Within r2SCAN, CsCu3O4 (space group P4/mmm) is found to have a bulk elastic modulus of 51 GPa.
La₂Ca₂Sb₂O (space group I4/mmm) was studied in r2SCAN+rVV10, where its formation energy from the elements equals -1.71 eV/atom.
Within r2SCAN, Al₃Ga₂Pt₃ (space group R3̄m) is found to have a volume per atom of 16.5 Å³/atom.
LiBeBO3 (space group Cc) was studied in r2SCAN, where its formation energy from the elements equals -2.65 eV/atom.